According to r2SCAN, Al₄MoTi₄ (P2/m, No. 10) has a density ρ of 4.59 g/cm3, an E_coh per atom of 4.69 eV per atom and a total DOS at the Fermi energy of 0.77 per eV per atom. According to r²SCAN+rVV10, InCa₃Sb₃ (Pnma, No. 62) has a density ρ of 4.67 g/cm3 and an E_coh per atom of 3.53 eV per atom. As measured, Mn3O4 (hausmannite, I41/amd) has a density of 4.873 g/cm³ (298 K, X-ray cell volume). According to r²SCAN+U, manganese(II,III) oxide (Mn₃O₄) (Pbam, No. 55) has a density ρ of 5.29 g/cm3 and a decomposition energy (negative if stable) of 71 meV atom⁻¹. According to r²SCAN+rVV10, PbSnSeS (Pmc21) has a density ρ of 6.85 g/cm3, a decomposition energy (negative if stable) of 15 meV atom⁻¹ and an E_coh per atom of 3.67 eV per atom. At the r²SCAN+rVV10 level, Gd₂C₃N₆ (C2/m, No. 12) shows a density ρ of 5.03 g/cm3, a decomposition energy (negative if stable) of -241 meV atom⁻¹ and an E_coh per atom of 6.43 eV per atom. According to r²SCAN+U, CrMnCa₂O₆ (P2₁/c, No. 14) has a density ρ of 4.53 g/cm3. According to r2SCAN, OsSi3P3H (Cmc21) has a density ρ of 5.05 g/cm3, a decomposition energy (negative if stable) of 76 meV atom⁻¹ and an E_coh per atom of 4.60 eV per atom. At the r2SCAN level, V2ReOs2Al (P-3m1) shows a density ρ of 14.16 g/cm3, a decomposition energy (negative if stable) of 8 meV atom⁻¹, an E_coh per atom of 6.64 eV per atom and a total DOS at the Fermi energy of 0.29 per eV per atom. According to PBE, NiZrGe (P6₃mc, No. 186) has a density ρ of 7.64 g/cm3, a decomposition energy (negative if stable) of 11 meV atom⁻¹, an E_coh per atom of 5.68 eV per atom and a total DOS at the Fermi energy of 0.25 per eV per atom. In experiments on BeMo3 (Pm-3n), the density is 8.425 g/cm³ (X-ray density). According to PBE, Cr3Si-type BeMo₃ has a density ρ of 8.70 g/cm3, a decomposition energy (negative if stable) of 117 meV atom⁻¹, an E_coh per atom of 5.67 eV per atom and a total DOS at the Fermi energy of 0.82 per eV per atom. According to r²SCAN+U, Ni₃O₄ (I4/mmm, No. 139) has a density ρ of 6.01 g/cm3, a decomposition energy (negative if stable) of 188 meV atom⁻¹ and a total DOS at the Fermi energy of 0.35 per eV per atom. At the PBE level, AgBaP (P6₃/mmc, No. 194) shows a density ρ of 5.78 g/cm3, a decomposition energy (negative if stable) of -67 meV atom⁻¹ and an E_coh per atom of 3.40 eV per atom. At the PBE level, Sn₂Mg₃Li (Pn3̄m, No. 224) shows a density ρ of 3.40 g/cm3, a decomposition energy (negative if stable) of 54 meV atom⁻¹, an E_coh per atom of 2.26 eV per atom and a total DOS at the Fermi energy of 0.46 per eV per atom. At the r2SCAN level, NaLi3Pt2Bi2 (I-42d) shows a density ρ of 9.78 g/cm3, an E_coh per atom of 3.21 eV per atom and a total DOS at the Fermi energy of 0.31 per eV per atom. At the r2SCAN level, SnFeLa (C2/m, No. 12) (ISPIN = 1) shows a density ρ of 7.31 g/cm3, an E_coh per atom of 4.13 eV per atom and a total DOS at the Fermi energy of 0.557 per eV per atom. At the r²SCAN+U level, MoFe₂O₆ (P4₂/mnm, No. 136) shows a density ρ of 5.26 g/cm3 and a decomposition energy (negative if stable) of 43 meV atom⁻¹. According to r2SCAN, TiAcO₃ (Pm3̄m, No. 221) has a density ρ of 8.40 g/cm3, a decomposition energy (negative if stable) of -23 meV atom⁻¹, an E_coh per atom of 6.85 eV per atom and a total DOS at the Fermi energy of 0.35 per eV per atom. At the r²SCAN+U level, FeRe3O12 (I213) shows a density ρ of 2.85 g/cm3 and a decomposition energy (negative if stable) of 21 meV atom⁻¹. At the r2SCAN level, Ta₄Ba₅S₁₅ (C2/c, No. 15) shows a density ρ of 5.27 g/cm3, a decomposition energy (negative if stable) of -4 meV atom⁻¹ and an E_coh per atom of 5.34 eV per atom. At the r2SCAN level, Al₂Fe₃Ge (P6/mmm, No. 191) shows a density ρ of 5.56 g/cm3, an E_coh per atom of 4.31 eV per atom and a total DOS at the Fermi energy of 0.356 per eV per atom. Experiment gives CrO3 (Ama2) a density of 2.8 g/cm³ and a cohesive energy of 1733.6 kJ/mol (298 K). According to r2SCAN, CrO3 (Ama2) has a density ρ of 2.82 g/cm3 and an E_coh per atom of 4.64 eV per atom. At the r²SCAN+rVV10 level, Bi₂Ge₇Te₁₀ (R3m, No. 160) shows a density ρ of 6.64 g/cm3, a decomposition energy (negative if stable) of 46 meV atom⁻¹ and an E_coh per atom of 3.16 eV per atom. According to r2SCAN, FeSr₂N₂ (I4/mmm, No. 139) has a density ρ of 4.64 g/cm3, a decomposition energy (negative if stable) of 115 meV atom⁻¹, an E_coh per atom of 4.20 eV per atom and a total DOS at the Fermi energy of 0.62 per eV per atom. According to r2SCAN, RuAlCaBaO₆ (P1, No. 1) has a density ρ of 5.75 g/cm3, a decomposition energy (negative if stable) of 75 meV atom⁻¹ and an E_coh per atom of 5.63 eV per atom.